Relaxed structures from a DFT study of the step MoO2Cl* → MoO2* + Cl* (earlier: MoO2Cl2 dissociates at its bond to Cl) on bare Ir(111)

They can include metastable forms, forms that only their symmetry keeps from distorting, and reference structures, such as a clean host or a free molecule. Many lattices were held, and may come from another functional. Learned potentials proposed many of the starting structures, and made any amorphous part.

A slab (2 Cl, 64 Ir, 1 Mo and 2 O atoms), relaxed in r2SCAN+rVV10 with the first 32 atoms held:
69
Lattice="10.8437 0 0 -5.4218 9.3909 0 0 0 20" pbc="T T F"
Ir 0 1.565 4.75
Ir 2.711 1.565 4.75
Ir 5.422 1.565 4.75
Ir 8.133 1.565 4.75
Ir -1.356 3.913 4.75
Ir 1.356 3.913 4.75
Ir 4.066 3.913 4.75
Ir 6.777 3.913 4.75
Ir -2.711 6.261 4.75
Ir 0 6.261 4.75
Ir 2.711 6.261 4.75
Ir 5.422 6.261 4.75
Ir -4.066 8.608 4.75
Ir -1.356 8.608 4.75
Ir 1.356 8.608 4.75
Ir 4.066 8.608 4.75
Ir 1.356 0.783 6.964
Ir 4.066 0.783 6.964
Ir 6.777 0.783 6.964
Ir 9.488 0.783 6.964
Ir 0 3.13 6.964
Ir 2.711 3.13 6.964
Ir 5.422 3.13 6.964
Ir 8.133 3.13 6.964
Ir -1.356 5.478 6.964
Ir 1.356 5.478 6.964
Ir 4.066 5.478 6.964
Ir 6.777 5.478 6.964
Ir -2.711 7.826 6.964
Ir 0 7.826 6.964
Ir 2.711 7.826 6.964
Ir 5.422 7.826 6.964
Ir 5.424 0.011 9.149
Ir 6.779 2.347 9.138
Ir 0.011 4.69 9.149
Ir 8.131 4.686 9.145
Ir -5.412 9.388 9.145
Ir -1.35 2.344 9.156
Ir 4.073 2.348 9.178
Ir 1.361 2.369 9.171
Ir 2.728 4.683 9.178
Ir 5.415 4.701 9.207
Ir -4.062 7.043 9.151
Ir -1.329 7.039 9.184
Ir 1.358 7.043 9.152
Ir 4.056 7.03 9.183
Ir -2.717 9.385 9.185
Ir 2.735 9.376 9.176
Ir -0.005 1.583 11.331
Ir 8.132 1.573 11.339
Ir -1.383 3.894 11.333
Ir 6.808 3.904 11.332
Ir -2.686 6.233 11.331
Ir 2.719 6.281 11.347
Ir -1.347 8.603 11.349
Ir 1.356 8.627 11.336
Ir 2.645 1.522 11.427
Ir 5.499 1.52 11.43
Ir 1.331 3.876 11.351
Ir 4.087 3.941 11.398
Ir 5.452 6.23 11.36
Ir -0.04 6.281 11.364
Ir -4.035 8.612 11.358
Ir 4.031 8.641 11.362
Cl 1.359 5.491 13.259
Cl 5.447 7.809 13.267
Mo 4.07 1.944 13.414
O 4.043 3.743 13.506
O 4.055 0.991 14.816

A slab (2 Cl, 64 Ir, 1 Mo and 2 O atoms), relaxed in rev-vdW-DF2 with the first 32 atoms held:
69
Lattice="10.8437 0 0 -5.4218 9.3909 0 0 0 20" pbc="T T F"
Ir 0 1.565 4.75
Ir 2.711 1.565 4.75
Ir 5.422 1.565 4.75
Ir 8.133 1.565 4.75
Ir -1.356 3.913 4.75
Ir 1.356 3.913 4.75
Ir 4.066 3.913 4.75
Ir 6.777 3.913 4.75
Ir -2.711 6.261 4.75
Ir 0 6.261 4.75
Ir 2.711 6.261 4.75
Ir 5.422 6.261 4.75
Ir -4.066 8.608 4.75
Ir -1.356 8.608 4.75
Ir 1.356 8.608 4.75
Ir 4.066 8.608 4.75
Ir 1.356 0.783 6.964
Ir 4.066 0.783 6.964
Ir 6.777 0.783 6.964
Ir 9.488 0.783 6.964
Ir 0 3.13 6.964
Ir 2.711 3.13 6.964
Ir 5.422 3.13 6.964
Ir 8.133 3.13 6.964
Ir -1.356 5.478 6.964
Ir 1.356 5.478 6.964
Ir 4.066 5.478 6.964
Ir 6.777 5.478 6.964
Ir -2.711 7.826 6.964
Ir 0 7.826 6.964
Ir 2.711 7.826 6.964
Ir 5.422 7.826 6.964
Ir 5.423 0.012 9.165
Ir -1.352 2.344 9.169
Ir 4.072 2.349 9.194
Ir 6.778 2.347 9.154
Ir 1.36 2.368 9.184
Ir 0.01 4.691 9.166
Ir 2.726 4.684 9.193
Ir 5.415 4.701 9.222
Ir 8.131 4.688 9.16
Ir -4.063 7.043 9.166
Ir -1.332 7.04 9.198
Ir 1.357 7.044 9.168
Ir 4.056 7.033 9.197
Ir -5.413 9.388 9.161
Ir -2.717 9.387 9.2
Ir 2.732 9.378 9.191
Ir -0.007 1.581 11.359
Ir 8.131 1.575 11.368
Ir -1.381 3.896 11.362
Ir 1.331 3.877 11.376
Ir 4.085 3.939 11.427
Ir 6.806 3.905 11.361
Ir -2.69 6.236 11.36
Ir 5.449 6.23 11.386
Ir -0.04 6.281 11.389
Ir 2.72 6.283 11.373
Ir -4.037 8.613 11.383
Ir -1.348 8.606 11.379
Ir 1.355 8.625 11.365
Ir 4.033 8.641 11.387
Ir 2.646 1.525 11.453
Ir 5.497 1.523 11.456
Cl 1.359 5.495 13.304
Cl 5.445 7.808 13.314
Mo 4.068 1.935 13.458
O 4.04 3.744 13.55
O 4.049 0.969 14.864

A slab (2 Cl, 64 Ir, 1 Mo and 2 O atoms), relaxed in PBEsol with the first 32 atoms held:
69
Lattice="10.8437 0 0 -5.4218 9.3909 0 0 0 20" pbc="T T F"
Ir 0 1.565 4.75
Ir 2.711 1.565 4.75
Ir 5.422 1.565 4.75
Ir 8.133 1.565 4.75
Ir -1.356 3.913 4.75
Ir 1.356 3.913 4.75
Ir 4.066 3.913 4.75
Ir 6.777 3.913 4.75
Ir -2.711 6.261 4.75
Ir 0 6.261 4.75
Ir 2.711 6.261 4.75
Ir 5.422 6.261 4.75
Ir -4.066 8.608 4.75
Ir -1.356 8.608 4.75
Ir 1.356 8.608 4.75
Ir 4.066 8.608 4.75
Ir 1.356 0.783 6.964
Ir 4.066 0.783 6.964
Ir 6.777 0.783 6.964
Ir 9.488 0.783 6.964
Ir 0 3.13 6.964
Ir 2.711 3.13 6.964
Ir 5.422 3.13 6.964
Ir 8.133 3.13 6.964
Ir -1.356 5.478 6.964
Ir 1.356 5.478 6.964
Ir 4.066 5.478 6.964
Ir 6.777 5.478 6.964
Ir -2.711 7.826 6.964
Ir 0 7.826 6.964
Ir 2.711 7.826 6.964
Ir 5.422 7.826 6.964
Ir 5.423 0.011 9.137
Ir -1.351 2.344 9.14
Ir 6.778 2.348 9.126
Ir 0.011 4.692 9.137
Ir 8.13 4.687 9.131
Ir -4.064 7.043 9.139
Ir 1.358 7.043 9.14
Ir -5.414 9.388 9.135
Ir 1.359 2.37 9.154
Ir 4.072 2.35 9.166
Ir 2.727 4.684 9.167
Ir 5.413 4.7 9.191
Ir -1.331 7.04 9.166
Ir 4.056 7.033 9.168
Ir -2.717 9.385 9.169
Ir 2.733 9.377 9.159
Ir -0.007 1.584 11.305
Ir 8.132 1.574 11.311
Ir -1.384 3.895 11.307
Ir 1.328 3.875 11.328
Ir 6.809 3.905 11.306
Ir -2.687 6.233 11.305
Ir 5.451 6.229 11.334
Ir -0.041 6.282 11.337
Ir 2.719 6.283 11.324
Ir -4.034 8.612 11.333
Ir -1.347 8.606 11.324
Ir 1.357 8.626 11.311
Ir 4.031 8.642 11.337
Ir 2.64 1.521 11.389
Ir 5.503 1.518 11.395
Ir 4.088 3.94 11.376
Cl 1.355 5.485 13.19
Cl 5.442 7.817 13.195
Mo 4.069 1.939 13.373
O 4.037 3.739 13.467
O 4.05 0.995 14.784
